Calculated properties

Task: estimate the r2SCAN result for a neutral In-on-Au antisite (site 4 of 5) in Au5In6Sb4 (P1) (30-atom cell).
Answer: avg. 1NN radial relaxation around the defect (+ outward, − inward) 0.116 Å and largest displacement magnitude among host-lattice atoms 0.449 Å